DFT results

According to DD-PBE0, an interstitial O₂ molecule in a-InGaO with In:Ga = 1:2 (at a site beside a void where it rests at charge 0 as a triplet O2 molecule, with O bonded to In at 2.61 Å, and O bonded to no metal) (remark: a learned potential made the glass; not checked against measurements, and a related check on crystals missed; one site in one model) has a (0/-2) defect level below the bottom of the conduction band of 1.13 eV, a (0/-1) defect level below the bottom of the conduction band of 1.21 eV and a (-1/-2) defect level below the bottom of the conduction band of 1.05 eV. At the LAK on r2SCAN geometries level, a Zn atom (bonded to 4 O; 3.83 Å from the defect) at interstitial H (charge +1; as a hydroxyl; nearest metals Zn at 2.4 Å, Zn at 2.5 Å, In at 2.6 Å, Ga at 2.9 Å and In at 3.0 Å) in a-InGaZnO₄ (cooling rate 3 K/ps) (remark: such values missed their lab check; a learned potential made the glass; includes a lasting rearrangement of the glass) shows an electric quadrupole interaction constant C_Q(⁶⁷Zn) of -25.2 MHz. At the harmonic transition-state theory on rev-vdW-DF2 level, the formation of TiCpCl2* and AlH(CH₃)₂Cl* from TiCpCl3* and AlH(CH₃)₂* on the Al-terminated γ-TiAl(110) slab (remark: this method missed its lab check on barriers; DFT didn't follow the whole path) shows a 200 °C forward rate constant per site at unit coverages, log10(k/s⁻¹) of 6.9, a 300 °C forward rate constant per site at unit coverages, log10(k/s⁻¹) of 7.7 and a 400 °C forward rate constant per site at unit coverages, log10(k/s⁻¹) of 8.3. At the CCSD(T)//ωB97X-D3(BJ) level, the electron-induced heterolytic cleavage BH₂ → BH⁺ + H⁻ in the gas phase (remark: not checked against measurements) shows a thermochemical reaction threshold ΔE(0 K) of 12.46 eV. At the r2SCAN meta-GGA level, an In atom (bonded to 5 O; 3.84 Å from the defect) at an O vacancy holding two H (charge +2; as one H on metal and a hydroxyl; the missing O was bonded to 1 In, 2 Ga and 1 Zn; nearest metals Ga at 1.7 Å, Ga at 2.2 Å, In at 2.4 Å, Zn at 2.5 Å and Zn at 3.6 Å) in amorphous 1:2:1 indium-gallium-zinc oxide (remark: such values missed their lab check, which had only other elements; a learned potential made the glass) shows a ¹¹⁵In C_Q of 242 MHz and an asymmetry parameter η of the electric field gradient tensor of 0.69. According to ωB97M-V//ωB97X-D3(BJ), the dissociation of gaseous HfCl₂(NH₂)₂ into HfCl₂(NH₂) and NH₂ (remark: not checked against measurements) has a bond cleavage energy at 0 K of 4.63 eV. At the PBE0-D3(BJ)//ωB97X-D3(BJ) level, the gas-phase dissociative ionization e⁻ + WO2(OiPr)2 → WO2(OiPr)⁺ + OiPr + 2 e⁻ (remark: not checked against measurements) shows a thermochemical reaction threshold ΔE(0 K) of 13.16 eV. According to r2SCAN meta-GGA, interstitial F in TiSi in Pnma (most stable site, F next to 4 Ti and 4 Si) has a minimum F-Ti distance of 2.10 Å, a minimum F-Si distance of 2.51 Å and a distance from F to the nearest ideal Ti lattice site of 2.03 Å. According to r2SCAN meta-GGA, an O atom (bonded to 4 In; to 3 In without the defect; 2.98 Å from the defect) at an O vacancy holding one H (charge +1; as H on metal; the missing O was bonded to 1 In and 2 Ga; nearest metals Ga at 1.7 Å, In at 2.2 Å, Ga at 2.8 Å, In at 3.4 Å and Ga at 3.6 Å) in amorphous In-Ga oxide (In:Ga = 1:1) (remark: not checked against measurements; a learned potential made the glass; includes a lasting rearrangement of the glass; without the cell's charged background, about 0.2 eV higher per unit of positive charge; with the core hole its sign may differ) has a ΔE_B(O 1s, initial state) with respect to the pristine-film O average of -0.07 eV and a change in the atom's initial-state O 1s binding energy on introducing the defect of 0.30 eV. At the transition-state theory on r2SCAN+rVV10 level, the reaction Ru(C6H6)(chd) → C12H13Ru* + H* (by C-H scission; Ru(C6H6)(chd) = (benzene)(1,3-cyclohexadiene)ruthenium) at a full inhibitor layer of acetic acid (bound by AcOH → C2H3O2* + ½ H2; 7.6 per nm²), less one molecule per cell, on clean (0001) facet of Ru (1.57 nm² cell, gas at 10 Pa) (remark: not checked against measurements; with estimated vibrations) shows an Arrhenius activation energy for reaction from the adsorbed state (250 °C) of 2.03 eV, a log10 of the pre-exponential factor for the reaction from the adsorbed state in s⁻¹ at 250 °C of 12.9, a log10(k/s⁻¹) from the adsorbed state at 250 °C of -6.7, a base-10 logarithm of the reverse rate coefficient in s⁻¹ at 250 °C of 7.8 and a log10 of the reaction probability per surface collision at 250 °C of -20.6. At the r2SCAN on r2SCAN+rVV10 geometries level, a surface F atom (bonded to Si, and to Al of the adsorbate; 0.5 Å below the adsorbate-free surface's top heavy atom) beside reacted AlMe3 (split into C2H6Al (on F and O) and CH3 (on Si)) on amorphous SiO2 with 4.1 F per nm² (coverage 0.69 per nm²) (remark: one small patch, and a learned potential made the glass; the surface is metastable, as it has a lower form; other products may be lower) shows an atoms-in-molecules (AIM) charge on F in the ground state of -0.87 e and a final-state partial charge on F from Bader analysis, including the charge of the core hole of -0.06 e. According to HSE06 ΔSCF, a Si atom (bonded to 2 O at 1.62 to 1.64 Å and 2 Si at 2.31 to 2.42 Å; 0.1 Å into the amorphous SiO2 from the interface) in a stack of Si(001) with an overlayer of SiO₂ (model 2) (remark: atoms' shifts narrowly missed their lab check; one small model of the interface; the frozen core made Si's shifts 12% too large in test molecules; includes this model's interface dipole) has a silicon 2p binding energy minus its average over the interior of the Si layer of 1.83 eV. At the HSE06 on r2SCAN geometries level, a Ga atom (bonded to 4 O at 1.79 to 1.86 Å) in amorphous 1:1:4 indium-gallium-zinc oxide (defect-free, quenched sample 4) (remark: such values missed their lab check; a learned potential made the glass) shows a ⁷¹Ga quadrupole coupling C_Q (eQV_zz/h) of 13.8 MHz. According to PBE0-D3(BJ)//ωB97X-D3(BJ), the gas-phase dissociative electron attachment e⁻ + CHI → CH + I⁻ (remark: not checked against measurements; a ground state's spin is unsure) has a thermochemical reaction threshold ΔE(0 K) of -0.16 eV. At the transition-state theory on r2SCAN+rVV10 level, the reaction O-H* + Ru(dmbd)(CO)3 → O-Ru(CO)3(dmbd·H)* (Ru(dmbd)(CO)3 = tricarbonyl(2,3-dimethylbutadiene)ruthenium) on amorphous Al2O3 with 7.2 OH per nm² (1.11 nm² cell, gas at 10 Pa) (remark: this method missed its lab check on sticking probabilities; a lower path may exist; one patch of a glass that a learned potential made; the product can fall back, so it assumes a further step that takes 1 s; the slab has a lower form; with estimated vibrations) shows a lg(r_net / s⁻¹) per site, competing pathways excluded, T = 150 °C of -11.0, a lg(r_net / s⁻¹) per site, competing pathways excluded, T = 250 °C of -11.7, a lg(r_net / s⁻¹) per site, competing pathways excluded, T = 350 °C of -12.2 and a lg(r_net / s⁻¹) per site, competing pathways excluded, T = 450 °C of -12.5. According to PBE0-D3(BJ), the gas-phase reaction TaF5 + SiH4 → TaHF4 + SiH3F has a modulus of the imaginary harmonic frequency of the transition structure of 287 cm^-1, a transition-state Si-H bond length (bond being broken) of 1.714 Å, a transition-state Ta-F bond length (bond being broken) of 2.076 Å, a d_TS(Ta-H), forming bond of 1.893 Å and a d_TS(F-Si), forming bond of 1.867 Å. According to r2SCAN meta-GGA, Sb substituting for Se at the (111) coherent twin boundary in ZnSe in No. 216 (a rotation twin, charge -1) (remark: not checked against measurements) has a dopant segregation energy at the site closest to the fault plane, taken from the side of the polar fault with the lower dopant energy, negative values meaning segregation is favored of 0.008 eV and a minimum segregation energy over sites near the planar fault, for the side of the polar fault on which the defect has the lower energy, negative if bound to the fault of 0.005 eV. At the r2SCAN on r2SCAN+rVV10 geometries level, one CO molecule in amorphous SiBCN (hydrogen content 8 at.%, cell composition Si₂₈B₂₄N₅₄C₈H₁₀) (at one cell's lowest site, centred 3.12 Å from the nearest atom of the undisturbed glass, closest contact C to H 2.69 Å) (remark: not checked against measurements; the glass is a bond-switching model; for the intact gas, which may also react with the glass) shows an energy of solution from the gas phase (negative if energetically favourable) of -0.16 eV. According to HSE06 on r2SCAN+rVV10 geometries, wurtzite-type AlN with zinc substituted on 8.33% and tantalum on 4.17% of the cation sites (stress-free, one quasi-random Al42Zn4Ta2N48 cell, uniform polarization reversal through the layered hexagonal structure) has a calculated energy band gap (at the transition state) of 2.92 eV. At the r2SCAN+rVV10 level, a slab model of the tetragonal ZrO₂ (001) surface (P42/nmc, free-standing, 5 cation layers) (indexed on a 3.6 × 3.6 × 5.2 Å cell, bare) (remark: not checked against measurements) shows a mean interplanar spacing of cation planes 1 and 2 over both film surfaces, indexed from each surface inwards of 2.649 Å and a mean interplanar spacing of cation planes 2 and 3 over both film surfaces, indexed from each surface inwards of 2.633 Å. At the ωB97M-V/C-PCM//B3LYP-D4 level, the aqueous cleavage of the Si-N bond of Si(NH2)-NH at a corner of the cage Si4(NH)6, whose other corners bear H (a cluster model of silicon nitride) by HF with H3O⁺ (3 further explicit waters, etchant at 1 mol/L, its parts already together, direct path with no adduct) (remark: this method missed its lab check) shows a ΔG(separated reactants → reactant complex) at 25 °C of -37.8 kJ mol⁻¹, a G(TS) − G(separated reactants) for Si–F bond making, Si–N bond breaking and 2 H transfers at 25 °C of -18.2 kJ mol⁻¹ and a G(product complex) − G(separated reactants) at 25 °C of -192.0 kJ mol⁻¹. At the r2SCAN+rVV10 level, Ti-doped t-ZrO₂ (P42/nmc, 6.25% Ti on cation sites) (clamped to the polar phase's (111) plane at -2% biaxial strain, in its own lowest orientation, one quasi-random Zr30Ti2O64 cell) (remark: this method missed its lab check) shows a film energy relative to the polar orthorhombic phase (Pca2_1) film of -5.3 meV per formula unit. According to r2SCAN+rVV10, the reaction Mo(PhEt)2 → C16H19Mo* + H* (by C-H scission; Mo(PhEt)2 = bis(ethylbenzene)molybdenum) at a full inhibitor layer of (dimethylamino)trimethylsilane (bound by SiMe3(NMe2) → SiC5H14N* + ½ H2; 2.0 per nm²), less one molecule per cell, on clean (110) facet of Mo (1.54 nm² cell) has a reacting C-H distance at the transition state of 1.49 Å, a reacting H-Mo distance at the transition state of 1.83 Å and a reacting C-Mo distance at the transition state of 2.29 Å. According to HSE06-D3(BJ)//r2SCAN+rVV10, the reaction N-H* + Ru(tmm)(CO)3 → N-Ru(CO)3(tmm·H)* (Ru(tmm)(CO)3 = tricarbonyl(trimethylenemethane)ruthenium) at a full inhibitor layer of methanesulfonic acid (bound by MeSO3H + NH2* → CH3SO3* + NH3; 3.4 per nm²) on amorphous Si₃N₄ with surface densities of 4.3 NH₂ and 4.3 NH per nm² (1.16 nm² cell) (remark: not checked against measurements; its edge-sharing tetrahedra may be unusually reactive; one patch of a glass that a learned potential made; the slab has a lower form) has an energy of the adsorbed products relative to the separated reactants of 0.91 eV. At the r2SCAN+rVV10 level, beryllium-doped anatase TiO₂ (8 f.u. cell, 1 Ti → Be, 1 additional Be inserted interstitially) (lowest arrangement found, stress-free, space group P1) (remark: not checked against measurements) shows a calculated energy band gap of 2.39 eV. According to r2SCAN ΔSCF on HSE06 geometries, a Si atom (bonded to 4 Si at 2.38 to 2.60 Å; 1.9 Å from the defect's centre; 4.1 Å into the Si from the interface) at a Si vacancy (charge 0; 5.1 Å into the Si from the interface) in a stack of Si4O5N2 on Si(001) (remark: atoms' shifts narrowly missed their lab check; one small model of the interface; the frozen core made Si's shifts 12% too large in test molecules) has a Si 2p CLS vs. the same atom with the defect absent of 0.42 eV. According to r2SCAN+rVV10, a fully strained (unrelaxed in-plane) epitaxial Pt layer on Fe(100) (remark: this method missed its lab check on wetting) has an energy change per atom on transferring metal from its unstrained bulk to monolayer 1 (negative when it wets) of -0.80 eV, an incremental formation energy per atom of layer 2 vs. unstrained bulk metal of 0.29 eV, a change in surface free energy from the first ML at 0 K, with the metal chemical potential set to the bulk metal of -1.57 J/m², an E_b per atom at 1 ML vs. free atoms (positive = bound) of 6.91 eV and a ΔE_bury per atom (first ML beneath one substrate layer) of 0.26 eV. According to r2SCAN+rVV10, wurtzite AlN doped with 33.3% In on the cation sites ((0001) film at +1% biaxial strain, one quasi-random Al32In16N48 cell) has an effective coordination of Al atoms of 4.0, an average bond distance of Al to its bonded neighbors of 1.918 Å, an effective coordination of In atoms of 4.0, an average bond distance of In to its bonded neighbors of 2.137 Å, an effective coordination of N atoms of 3.7 and an average bond distance of N to its bonded neighbors of 1.960 Å. According to transition-state theory on PBEsol with r2SCAN+rVV10's prefactor, an isolated Cu adatom on W(110) with 25% Pd in the top layer (remark: not checked against measurements; the added element's arrangement is assumed) has an adatom hop rate per path along the easy diffusion direction at 25 °C of 16000 s⁻¹, an adatom hop rate per path along the easy diffusion direction at 100 °C of 660000 s⁻¹, an adatom hop rate per path along the easy diffusion direction at 250 °C of 4.6e+07 s⁻¹ and an adatom hop rate per path along the easy diffusion direction at 400 °C of 4.9e+08 s⁻¹. At the CCSD(T)//ωB97X-D3(BJ) level, gaseous SeHEt (name: ethylhydridoselenium) shows a vertical ionization energy of 8.88 eV. At the rev-vdW-DF2//r2SCAN+rVV10 level, the removal of one surface atom as CuO(g) on bare Cu(100) following oxygen adsorption, 1.0 × 10¹⁴ cm⁻² O added (1.01 nm² cell) (remark: not checked against measurements; an upper bound) shows a removal energy of the most easily removed site found, with surface species providing any ligands of 5.72 eV. At the scalar-relativistic r2SCAN level, an isolated pair of neutral Ne and Ru atoms (lowest electronic state found, positive if the Ru end is positive) shows a dipole moment at R = 1.8 Å of -3.01 D, a dipole moment at R = 2 Å of -2.31 D, a dipole moment at R = 2.2 Å of -1.75 D, a dipole moment at R = 2.4 Å of -1.29 D, a dipole moment at R = 2.6 Å of -0.93 D and a dipole moment at R = 2.8 Å of -0.65 D.